A surface Ru atom (bonded to 6 Al and 4 Ru, and to C and S of the adsorbate; level with the adsorbate-free surface's top heavy atom) beside intact adsorbed COS on bare RuAl (110) substrate (coverage = 1.00/nm2) was studied in r²SCAN+rVV10 (remark: at best metastable, as a reacted form is lower), where its shortest bond length Ru-Al equals 2.55 Å, its longest bond length Ru-Al equals 2.73 Å, its shortest bond length Ru-Ru equals 2.96 Å, its longest bond length Ru-Ru equals 3.00 Å, its bond length Ru-C (to the adsorbate) equals 2.09 Å and its bond length Ru-S (to the adsorbate) equals 2.41 Å.